With HSE06 hybrid DFT, we obtain for a Li interstitial defect in β-beryllium oxide a (0/+) donor level above the valence band of 7.72 eV and a (0/+) donor level below the conduction band of 1.42 eV.
Calculations on the GeLi(100) surface (#88) (top layer Li, then Ge, Li and Ge) with r2SCAN meta-GGA yield a work function φ of 3.7 eV.
Calculations on a random solid solution of Cu₀.₂₅Ag₀.₇₅InSe₂ (#122) with r2SCAN+rVV10 yield an energy of mixing of 3.7 meV atom⁻¹, an alloy interaction parameter of 0.079 eV per shared site, a theoretical density of 5.75 g/cm³ and a deviation from Vegard's law, (V − V_Vegard)/V_Vegard of -0.2 %.
Calculations on a complex of an As dopant on a Si site and an O monovacancy in low quartz (silica) with HSE06 hybrid DFT yield a binding energy Eb (EF at the CBM, positive if bound) of 1.15 eV and a binding energy Eb (neutral pair from neutral constituents, positive if bound) of 2.24 eV.